## ordered LiCa0.5Sr0.5H3 [#123]
PET-OMat-S (machine-learned potential) results
formation energy: -0.51 eV per atom

## ordered Mg0.5Zn0.5In2O4 [#216]
PW91 results
formation energy: -1.82 eV per atom

## GaB5N5P [Cm]
PBE+D3(BJ) results
formation energy: -0.88 eV per atom

## ordered InSb0.5As0.5 [#1]
PBE+D3(BJ) results
remark: doubtful: it includes the strain energy of another functional's geometry
formation energy: -0.11 eV per atom